Simulation summary

CdSe (P63mc) | DD-r2SCANH with spin-orbit coupling | smallest vertical gap relative to the band gap Eg, both from DD-r2SCANH: 0.00 eV